First-principles data

- Cl at the Σ9 symmetric tilt grain boundary with [1-10] tilt axis and (221) habit plane in fcc Rh, 0.87 nm² per solute atom: RPBE (remark: only its sign in r2SCAN was checked against measurements) Rice-Wang change in the work of separation per solute atom (negative if embrittling) (solute at its most stable site on either fracture surface) -3.79 eV
- Cu at the Σ5 (310)[001] symmetric tilt grain boundary in bcc Mo, one solute atom per 0.78 nm²: RPBE (remark: only its sign in r2SCAN was checked against measurements) Rice-Wang change in the work of separation per solute atom (negative if embrittling) (solute at its most stable site on either fracture surface) -1.11 eV
- Mo substituting for Rh at the Σ5 (310)[001] symmetric tilt grain boundary in RhAl with the CsCl structure, 0.84 nm² per solute atom: r2SCAN (remark: not checked against measurements) Rice-Wang change in the work of separation per solute atom (negative if embrittling) (solute at its most stable site on either fracture surface) 0.83 eV, change in the work of separation per area (solute at its most stable site on either fracture surface) 0.16 J/m², free-surface segregation energy from a substitutional site in bulk RhAl (negative if bound) (solute at its most stable site on either fracture surface) 0.27 eV
- H impurity at the Sigma 11 (113) symmetric tilt boundary about [1-10] in fcc Cu, 0.85 nm² per solute atom: RPBE (remark: only its sign in r2SCAN was checked against measurements) Rice-Wang change in the work of separation per solute atom (negative if embrittling) (solute left where the cleavage finds it) -0.57 eV
- H at the coincidence interface of Rh(111) with N-terminated TiN(111), one solute atom per 1.00 nm², matched at 16:13 surface cells, rotated by 13.9°, TiN strained by -0.4% and -0.4%: RPBE (remark: the same calculation in r2SCAN missed its lab check; an idealized interface, with no sites tried inside the TiN) Rice-Wang change in the work of separation per solute atom (negative if embrittling) (solute on the Rh fracture surface) -0.74 eV
- C substituting for Si at the (111) twin boundary in MnP-type NiSi, one solute atom per 1.14 nm²: PBEsol (remark: not checked against measurements; the cut leaves faces that lie above the crystal's plain ones) Rice-Wang change in the work of separation per solute atom (negative if embrittling) (solute left where the cleavage finds it) 0.13 eV
- S (Si site) at the Si-term. NiSi<sub>2</sub>(111)/Si-term. 3C-SiC(111) coincidence interface, Γ = 1/1.13 atoms/nm², 9:13 interface supercell, twisted by 13.9°, SiC lattice strained 2.9% and 2.9%: r2SCAN (remark: this method missed its lab check; an idealized interface, with no sites tried inside the SiC; the conductor would break within itself first; includes a transfer of charge that parted faces wouldn't have) Rice-Wang change in the work of separation per solute atom (negative if embrittling) (solute on the SiC fracture surface) -1.74 eV, change in the work of separation per area (solute on the SiC fracture surface) -0.25 J/m²
- B-doped (10-11)[1-210] symmetric tilt GB in hcp Ru, 0.66 nm² per solute atom: RPBE (remark: only its sign in r2SCAN was checked against measurements) Rice-Wang change in the work of separation per solute atom (negative if embrittling) (solute at its most stable site on either fracture surface) -1.53 eV